DD-PBE0 on HSE06 geometries predicts that a sulfur–tantalum defect pair (SO–TaHf) in m-hafnium dioxide (charge 0, spin 1/2, on the O site with 3 Hf at a mean 2.08 Å, about C1 symmetry, nucleus: O with 2 Hf at 2.06 to 2.08 Å and 1 Ta at 2.10 Å, 2.1 Å from the atom with the most spin) (remark: the sign means little, as η is near 1) has a quadrupole coupling eQVzz/h of ¹⁷O of -2.33 MHz. PBEsol on HSE06 geometries gives a nitrogen–vacancy defect pair (NO–VLa) in A-type lanthanum(III) oxide (charge -3, spin 1/2, on the O site with 6 La at a mean 2.73 Å, about C1 symmetry, nucleus: O with 3 La at 2.28 to 2.31 Å, 3.44 Å from the atom with the most spin, mean of 2 alike) (remark: the sign means little, as η is near 1) a quadrupole coupling eQVzz/h of ¹⁷O of 1.00 MHz. r²SCAN on HSE06 geometries gives an aluminum–silicon defect pair (AlHf–SiHf) in ordered Hf0.5Zr0.5O2 [No. 7] (polar orthorhombic phase, Hf and Zr in alternate (001) planes, charge 0, spin 1/2, about C1 symmetry, nucleus: O with 1 Hf at 2.05 Å, 1 Al at 2.08 Å, 1 Zr at 2.17 Å and 1 O at 2.19 Å, 2.19 Å from the atom with the most spin) (remark: a lower, rearranged state exists) a quadrupole coupling eQVzz/h of ¹⁷O of -3.51 MHz and a net spin on the atom (in its Voronoi cell) of 0.290 electrons. r²SCAN on HSE06 geometries gives substitutional manganese on the hafnium site (MnHf) in zircon-type hafnium(IV) silicate (charge -1, spin 2, about C2v symmetry, nucleus: O with 1 Si at 1.64 Å, 1 Mn at 1.97 Å and 1 Hf at 2.28 Å, 1.97 Å from the atom with the most spin, mean of 2 alike) (remark: the sign means little, as η is near 1) a quadrupole coupling eQVzz/h of ¹⁷O of -4.41 MHz.